Simulation summary

Formula	Symmetry	System	Functional	Result
MoReS$_4$	Pmmn	-	r²SCAN+SOC	density of states within about 0.4 eV of the Fermi level 0.409 states/eV per atom
Cr$_2$Rh$_2$CoNi	Pm	-	r2SCAN meta-GGA	mean distance from the Rh site to its 12 nearest neighbours 2.566 Å
Cd$_2$CuC$_{10}$N$_4$O$_8$H$_{14}$Cl$_4$	P$\bar{1}$	-	r2SCAN meta-GGA	bulk modulus 18 GPa
AsIn$_2$AlO$_6$	R3	-	DFT (PBEsol)	energy of formation -1.78 eV per atom
Zn$_3$Hg$_5$Se$_4$Te$_4$	Cm	P1 atomic arrangement with 58% mixed pairs	r2SCAN meta-GGA	volume 29.8 Å³ per atom
V$_3$Al	Pm$\bar{3}$n	+1% isotropic strain within the (001) plane	SevenNet-l3i5 (machine-learned potential)	volume 13.8 Å³ per atom
MgPb$_3$TeS$_2$Se	P1	P = 0.5 GPa	DFT (PBEsol)	hole mass (harmonic mean over directions) 0.222 m_e
MgSn2Sb2	R-3m	-	r2SCAN meta-GGA	energy of formation -0.11 eV per atom
thortveitite-type lutetium disilicate	-	-	HSE06 hybrid DFT	shortest distance from Si to its first shell of neighbours 1.622 Å; longest distance from Si to its first shell of neighbours 1.631 Å
In5Ga2AlN8	P3m1	-	DFT (PBEsol)	calculated smallest direct gap 0.163 eV
CoRhAl	P3m1	-	DFT (PBEsol)	density 8.069 g/cm³; mean distance to the nearest neighbour 2.479 Å; lattice constant a 2.693 Å; lattice constant c 12.37 Å; mean distance from the Rh site to its 12 nearest neighbours 2.664 Å
Ge4SeTe3	Pm	-	r2SCAN meta-GGA	hole mass (harmonic mean over directions) 0.132 m_e